methylated amorphous SiO₂ as a model for SiOCH, with 2.8 Si–CH₃ nm⁻² and 1.4 OH nm⁻², reaction O-H* + MoO2Cl2 → O-MoO2Cl* + HCl at a full inhibitor layer of (dimethylamino)trimethylsilane (bound by SiMe3(NMe2) + H* → SiC3H9* + C2H7N; 0.7 per nm²), 1.45 nm² cell
functional: HSE06-D3(BJ)//r²SCAN+rVV10
remark: not checked against measurements; one patch of a glass that a learned potential made; the slab may have a lower form
apparent barrier (transition state vs. separated reactants): 0.54 eV
Ea from the adsorbed state: 1.20 eV
ΔE, separated reactants → adsorbed products: -0.08 eV
overall reaction energy, separated reactants to separated products: 0.20 eV

gas-phase dissociative ionization e⁻ + Si(SiMe3)F2 → SiF2 + SiMe3⁺ + 2 e⁻
functional: ωB97M-V//ωB97X-D3(BJ)
remark: not checked against measurements
thermodynamic threshold energy at 0 K: 7.32 eV

tetragonal (P42/nmc) HfO2 with La on 6.25% of the cation sites, Y on 6.25% of the cation sites and compensating vacancies on 3.12% of the O sites, stress-free, one quasi-random Hf28La2Y2O62 cell
functional: HSE06 on r²SCAN+rVV10 geometries
remark: the same calculation in r2SCAN+rVV10 missed its lab check; the tetragonal cell is distorted, and is tetragonal only on average
total energy difference with respect to the polar Pca2_1 polymorph: -2.8 meV per formula unit

surface step BH₂OC(CH₃)(CHC(CH₃)(O))* → BHOC(CH₃)(CHC(CH₃)(O))* + H* on the Ni(111) surface
functional: rev-vdW-DF2
remark: this method missed its lab check
transition-state energy relative to the adsorbed reactant: 0.05 eV
ETS − E(gas-phase reactant): -1.40 eV

TiSi₂ (No. 70), randomly located hydrogen interstitial defects (H_i), 11.9 per 100 lattice sites
functional: DFT (PBEsol)
closest H···H contact: 2.36 angstrom
shortest H–Ti distance: 1.80 angstrom
shortest H–Si distance: 1.68 angstrom
closest Ti···Ti contact: 3.14 angstrom
shortest Ti–Si distance: 2.47 angstrom
closest Si···Si contact: 2.41 angstrom

the reaction SiIN(C(CH3)(NCH3))(CH3)* → Me-amd* + SiI* on Si-terminated IrSi(011) (axes b < a < c), Me-amd: N,N'-dimethylacetamidinate
functional: harmonic transition-state theory on r²SCAN+rVV10//rev-vdW-DF2
remark: the same calculation in rev-vdW-DF2 missed its lab check on barriers; an adsorbate has partly split
300 °C reverse rate constant per site at unit coverages, log10(k/s⁻¹): 9.1

beta-Si₃N₄, point defect S_N, in its lowest form at each charge
functional: hybrid DFT (HSE06)
remark: not checked against measurements
relaxation volume ΔV_rel of the +1 charge state, Fermi energy at the valence band edge: 11.6 Å³
Ω_rel for q = +1 with EF at the conduction-band minimum: 13.8 Å³
rate of change of the formation energy with equibiaxial tensile strain in (001), charge +1, Fermi level at the top of the valence band: -409 meV/%
dE_f/dε (uniaxial stress ∥ [100], tensile ε > 0, q = +1, EF = E_VBM): -118 meV/%

(111) surface of silicon with one H atop every top-layer Si atom, etch step (*Si)SiH2F + HCl(g) → *SiH + SiH2ClF(g) (HCl breaking the last Si-Si back bond), 1.15 nm² cell
functional: rev-vdW-DF2//r²SCAN+rVV10
remark: r2SCAN+rVV10 missed its lab check on barriers
intrinsic activation energy (relative to the adsorbed reactant): 1.19 eV
energy of the transition state relative to the isolated reactants: 0.98 eV
reverse reaction barrier with the products still adsorbed: 1.89 eV

bare NiAl (110) substrate, surface Ni atom (bonded to 6 Al and 4 Ni, and to O of the adsorbate; 0.2 Å below the adsorbate-free surface's top heavy atom; one of 2 alike) beside reacted H2O2 (split into 2 × OH (on Al and Ni)), coverage 1.08 per nm²
functional: PBEsol ΔSCF on r²SCAN+rVV10 geometries
remark: its lab check passed, but had no case like this; other products may be lower
Ni 2p3/2 BE (vs. EF, one-point calibration to experiment): 852.34 eV
Ni 2p3/2 binding energy shift relative to the substrate peak: -0.53 eV

additional magnesium atom in the amorphous Cu₅₀Ta₅₀ matrix, relaxed from the largest voids, mean over sites
functional: DFT (r2SCAN)
remark: not checked against measurements; a learned potential made the glass
formation energy with μ_Mg = E(bulk Mg): 0.82 eV
formation energy of the saddle-point configuration of the lowest-barrier hop, with μ_Mg = E(bulk Mg): 2.21 eV

gas-phase dissociative electron attachment e⁻ + SH(NMe2) → SH⁻ + NMe2
functional: ωB97M-V//ωB97X-D3(BJ)
remark: not checked against measurements
thermodynamic threshold energy at 0 K: 0.27 eV

fcc Rh Σ5(001) twist GB with Ta solute, substituting for Rh, 1.38 solute atoms per nm²
functional: r²SCAN + Landauer transport
remark: this method missed its lab check on pure metals' clean boundaries; may not be converged
added area-specific resistance vs. the undoped boundary: 0.046 fΩ m²
RA product: 0.444 fΩ m²
mean electron reflectance: 51.4 %
Landauer–Büttiker conductance per unit area: 1.157 ×10¹⁵ S/m²

H/Si₀.₅Ge₀.₅(100)-(2×1) (two H per dimer, one on each atom), reaction Ge-H* + BuSH → Ge-SBu* + H2 (BuSH = butanethiol), 1.22 nm² cell, gas at 10 Pa
functional: transition-state theory on HSE06-D3(BJ)//r²SCAN+rVV10
remark: r2SCAN+rVV10 missed its lab check on sticking probabilities; one random arrangement of the alloy; with estimated vibrations
log10 of net reaction events per site per second at 150 °C, disregarding competing reactions: -16.1
log10 of net reaction events per site per second at 250 °C, disregarding competing reactions: -13.2
log10 of net reaction events per site per second at 350 °C, disregarding competing reactions: -11.2
log10 of net reaction events per site per second at 450 °C, disregarding competing reactions: -9.8

a-InGaZnO (In:Ga:Zn = 4:2:3), O atom (bonded to 2 In and 1 Ga; 3.92 Å from the defect) at interstitial H (charge +1; as a hydroxyl; nearest metals Zn at 2.4 Å, In at 2.5 Å, Zn at 2.5 Å, In at 2.6 Å and In at 2.6 Å)
functional: HSE06 on r²SCAN geometries
remark: such values missed their lab check; a learned potential made the glass
electric quadrupole coupling constant C_Q of the O-17 nucleus: 4.96 MHz

a-In₂O₃, In atom (bonded to 5 O; 3.91 Å from the defect) at an O vacancy holding two H (charge +2; as one H on metal and a hydroxyl; the missing O was bonded to 4 In; nearest metals In at 2.0 Å, In at 2.1 Å, In at 2.7 Å, In at 2.8 Å and In at 3.8 Å)
functional: DFT (r2SCAN)
remark: not checked against measurements; a learned potential made the glass; without the cell's charged background, about 0.2 eV higher per unit of positive charge; with the core hole its sign may differ
initial-state In 1s core-level binding energy shift relative to the In average in the defect-free film: -0.13 eV
initial-state chemical shift of the In 1s XPS binding energy from the same atom's defect-free value: 0.05 eV

intermediate in the aqueous cleavage of the Si-C bond of Si(OH)3-CH2OH (a cluster model of a low-k film, as made or after a plasma) by HF2⁻, 3 further explicit waters, etchant at 1 mol/L, associative path; at this point: adduct
functional: B3LYP-D4/C-PCM
length of the Si–C bond to the leaving group: 1.898 angstrom
new Si–F bond length: 1.779 angstrom
angle between the newly formed bond and the leaving-group bond: 90 deg

amorphous hydrogenated silicon carbide (a-SiC:H) containing 42 at.% hydrogen (Si₄₀C₄₄H₆₀ model), reaction Si-H + HCl → Si-Cl + H2 of one molecule with one Si-H bond, at one 1.51 Å bond picked as typical, with the attacked Si bonded to 1 H and 3 C, and the leaving H to 1 Si
functional: rev-vdW-DF2 on r²SCAN+rVV10 geometries
remark: the same calculation in r2SCAN+rVV10 missed its lab check on reaction energies; the glass is a bond-switching model
E_products − E_reactants (free molecule and empty glass as reactants, byproduct removed to the gas phase): -0.24 eV

aqueous-phase hydrolysis of the Si-Ge linkage by water in the SiH(GeH₃)(OH)-GeH₃ cluster representing SiGe, 3 further explicit waters, in pure water, direct path with no adduct
functional: ωB97M-V/SMD//B3LYP-D4
remark: this method missed its lab check
reactant complex (RC) electronic energy relative to infinitely separated reactants: -36.8 kJ/mol
electronic energy of the first transition state relative to the separated reactants (Si-O forms, Si-Ge breaks and H transfer): 35.6 kJ/mol
electronic energy of the intermediate (bond cleaved, new group on the center) relative to the separated reactants: 16.9 kJ/mol
electronic energy of TS2 (H transfer) relative to the separated reactants: 20.9 kJ/mol
product complex (PC) electronic energy relative to infinitely separated reactants: -108.8 kJ/mol

SiHBr/W(110) adsorption system
functional: r²SCAN+rVV10//rev-vdW-DF2
remark: the same calculation in rev-vdW-DF2 missed its lab check
formation energy referenced to gas-phase SiH₄, HBr and H₂: -3.19 eV

clean Ru(0001), O atom (in Cl3OW; bonded to W, and to Ru of the surface) of reacted WOCl4 (split into Cl3OW (on Ru) and Cl (on Ru)), coverage 0.99 per nm²
functional: r²SCAN+rVV10
remark: other products may be lower
d_O-W: 1.76 angstrom
O(adsorbate)-Ru(surface) bond distance: 2.11 angstrom
perpendicular height above the outermost heavy atom of the adsorbate-free substrate: 2.1 angstrom

interstitial O in amorphous In-Ga-Zn-O with an In:Ga:Zn atomic ratio of 1:1:2, at a site where it rests at charge 0 as a peroxide ion, with O bonded to Zn at 1.96 Å, In at 2.16 Å, and O bonded to Zn at 2.00 Å, Zn at 2.25 Å
functional: hybrid DFT (HSE06)
remark: a learned potential made the glass; not checked against measurements, and a related check on crystals missed; a single hole may be bound too weakly; one site in one model
effective Hubbard correlation energy U of the defect: -0.96 eV

CH₃CH(CH₃)CH₃* dissociation to CH₃C(CH₃)CH₃* + H* on the TiN(100) surface exposing both N and Ti
functional: rev-vdW-DF2
remark: this method missed its lab check
transition-state energy relative to the adsorbed reactant: 1.56 eV
ETS − E(gas-phase reactant): 1.15 eV

ZB Al₀.₆₇Sc₀.₃₃N containing 33.3% gallium (cation basis), stress-free, one quasi-random Sc16Al16Ga16N48 cell
functional: HSE06 on r²SCAN+rVV10 geometries
remark: this method missed its lab check
calculated band gap Eg (counting any defect levels): 4.11 eV

amorphous In-Ga mixed oxide with a molar In-to-Ga ratio of 2:1, O atom (bonded to 2 In and 1 Ga; 2.83 Å from the defect) (the higher in coupling of 2 such) at an O vacancy (charge 0; the missing O was bonded to 3 In and 1 Ga; nearest metals In at 1.7 Å, In at 2.0 Å, Ga at 2.2 Å, In at 2.7 Å and Ga at 3.3 Å)
functional: DFT (r2SCAN)
remark: such values missed their lab check; a learned potential made the glass; includes a lasting rearrangement of the glass
electric quadrupole coupling constant C_Q of the O-17 nucleus: 5.29 MHz
quadrupole asymmetry parameter η: 0.26

InGaZnO₄ quenched into the amorphous state at 3 K ps⁻¹, O atom (bonded to 1 Ga and 2 Zn; 3.85 Å from the defect) at interstitial H (charge +1; as a hydroxyl; nearest metals In at 2.3 Å, Zn at 2.4 Å, Zn at 2.4 Å, Ga at 2.7 Å and In at 2.8 Å)
functional: DFT (r2SCAN)
remark: such values missed their lab check; a learned potential made the glass; includes a lasting rearrangement of the glass; the sign means little, as η is near 1
electric quadrupole coupling constant C_Q of the O-17 nucleus: 4.37 MHz
quadrupole asymmetry parameter η: 0.98

Mo(110), with half a layer of O in threefold hollows (2×1), O atom (in C2H5O; bonded to C, and to 3 Mo of the surface) of reacted SiMe3(OEt) (split into C3H9Si (on O) and C2H5O (on Mo)), coverage 0.89 per nm²
functional: PBEsol ΔSCF on r²SCAN+rVV10 geometries
remark: not checked against measurements; other products may be lower
core-level O 1s binding-energy shift (relative to O bonded to C and Si in gaseous SiMe3(OEt), after adding the adsorbate-free surface's work function): -0.12 eV

Ta₃N₅ (amorphous), reaction Ta-N + H2O → Ta-OH + H-N of one molecule with one Ta-N bond, at one 1.93 Å bond picked for a low transition state and for a low product, with the attacked Ta bonded to 6 N, and the leaving N to 2 Ta at an angle of 145° to the bond
functional: PBE0-D3(BJ) on r²SCAN+rVV10 geometries
remark: barely checked against measurements; a learned potential made the glass; other bonds change too; probably about 0.2 eV too low, to judge by coupled cluster on molecules; the search is unsure in glasses with a metal; the attacked bond doesn't fully break
reaction barrier measured from the free molecule and the empty glass: -0.38 eV

NbC (No. 225), point defect V_C[0], rich limits set by the pure elements or spontaneous vacancies, ignoring other compounds
functional: optB86b-vdW on r²SCAN geometries
remark: not checked against measurements
energy of formation at Nb-rich chemical potentials: 0.00 eV
energy of formation at C-rich chemical potentials: 0.12 eV

amorphous TiO2 with 4.1 OH per nm², reaction Ru(tmm)(CO)3 → Ru(tmm)(CO)2* + CO (Ru(tmm)(CO)3 = tricarbonyl(trimethylenemethane)ruthenium) at a full inhibitor layer of bis(dimethylamino)dimethylsilane (bound by SiMe2(NMe2)2 + H* → SiC4H12N* + C2H7N; 2.0 per nm²), 1.46 nm² cell, gas at 10 Pa
functional: transition-state theory on optB88-vdW//r²SCAN+rVV10
remark: not checked against measurements; one patch of a glass that a learned potential made; with estimated vibrations
log10 of net reaction events per site per second at 150 °C, disregarding competing reactions: -14.4
log10 of net reaction events per site per second at 250 °C, disregarding competing reactions: -11.8
log10 of net reaction events per site per second at 350 °C, disregarding competing reactions: -10.0

wurtzite AlN with Li on 2.08% of the cation sites and Si on 4.17% of the cation sites, stress-free, one quasi-random Al45Si2LiN48 cell
functional: DFT (PBEsol)
remark: the same calculation in r2SCAN+rVV10 missed its lab check
high-frequency relative permittivity ε∞ perpendicular to c: 4.56
ε∞ (E ∥ c): 4.79

gaseous PGMEA, name: 1-methoxy-2-propyl acetate
functional: ωB97M-V//ωB97X-D3(BJ)
remark: not checked against measurements
adiabatic ionization potential with rearrangement of the cation: 8.30 eV

isolated system of one neutral fluorine atom and one neutral zinc atom, lowest electronic state found, head-on collision, by centre-of-mass energy
functional: scalar-relativistic PBE0
remark: not checked against measurements
distance of closest approach at 1 eV: 1.369 angstrom
distance of closest approach at 3 eV: 1.311 angstrom
distance of closest approach at 10 eV: 1.190 angstrom
distance of closest approach at 30 eV: 1.027 angstrom
distance of closest approach at 100 eV: 0.806 angstrom
distance of closest approach at 300 eV: 0.592 angstrom